{"formula": "HfTi2O6", "sg": "C2", "xc": "revPBE", "volume [Å³ per atom]": 21.7}
{"formula": "WMoN2", "sg": "Cc", "xc": "MACE-MPA-0 (machine-learned potential)", "remark": "doubtful", "volume [Å³ per atom]": 9.9}
{"formula": "rock-salt copper monochloride", "xc": "GW (G0W0 from PBE)", "computed band gap [eV]": 1.49, "measured": "CuCl (phase not stated): band gap 3.4 eV (4.2 K, direct)"}
{"formula": "MgGeO2", "sg": "P4mm", "case": "at 1.5 GPa", "xc": "GLLB-SC", "electron effective mass [electron masses]": 0.51}
{"formula": "CdGeAs2 (cadmium germanium diarsenide)", "sg": "I-42d", "case": "with the lattice vectors of CdSiAs2", "xc": "PBEsol", "mean distance to the nearest neighbour [Å]": 2.452, "mean distance from the Ge site to its 4 nearest neighbours [Å]": 2.408}
{"formula": "InGaAlSb3", "sg": "P3m1", "xc": "SevenNet-l3i5 (machine-learned potential)", "remark": "without LO-TO splitting", "highest zone-center phonon [cm⁻¹]": 261}
{"formula": "YSc4AlN6", "sg": "P4mm", "case": "+2% biaxial strain parallel to (001)", "xc": "PBEsol", "strain normal to the (001) plane [%]": -1.271}
{"formula": "Zr2TaNbN4", "sg": "P-6m2", "xc": "PBE", "lattice constant a [Å]": 3.068, "lattice constant c [Å]": 11.16, "density [g/cm³]": 9.357, "mean distance to the nearest neighbour [Å]": 2.234, "shortest distance from Nb to its first shell of neighbours [Å]": 2.217, "longest distance from Nb to its first shell of neighbours [Å]": 2.217}
{"formula": "trigonal GST225", "case": "+2% uniaxial deformation along [11-20]", "xc": "optB88-vdW", "electron effective mass [electron masses]": 0.12}
{"formula": "Al4PAs3", "sg": "P3m1", "xc": "PBE", "elastic constant C13 [GPa]": 33.56, "elastic constant C33 [GPa]": 147.7, "elastic constant C44 [GPa]": 33.02, "Poisson's ratio (Hill average)": 0.261, "Vickers hardness (empirical estimate) [GPa]": 6.071, "longitudinal speed of sound in a polycrystal [km/s]": 6.136}
{"formula": "SnGaGe2", "sg": "Pmm2", "xc": "LDA", "remark": "doubtful: the k-mesh, or the interpolation on it, may be too coarse", "density of states within about 0.2 eV of the Fermi level [states/eV per atom]": 0.384}
{"formula": "NaLaHf2O6", "sg": "P4/mmm", "xc": "PBE", "shear modulus (Hill average) [GPa]": 85.06, "Young's modulus (Hill average) [GPa]": 218.4, "elastic constant C11 [GPa]": 323.8, "elastic constant C12 [GPa]": 64.57, "elastic constant C13 [GPa]": 99.50}
{"formula": "RbYOSe", "sg": "Pmm2", "xc": "MACE-MPA-0 (machine-learned potential)", "remark": "doubtful: it relaxed to a cell whose proportions differ from the given one's by over 8%", "lowest optical phonon at the zone centre (negative if imaginary) [cm⁻¹]": 27.26}
{"formula": "Ge2InSb3Te4Se4", "sg": "Cm", "xc": "PBEsol", "density of states within about 0.4 eV of the Fermi level [states/eV per atom]": 0.276}
{"formula": "Lu2InGaO6", "sg": "P-3m1", "case": "on the lattice of Sc2InGaO6", "xc": "PBEsol", "mean distance to the nearest neighbour [Å]": 2.067, "mean distance from the Lu site to its 5 nearest neighbours [Å]": 2.037}
{"formula": "PtSSe", "sg": "Cm", "xc": "rVV10", "volume [Å³ per atom]": 20.5}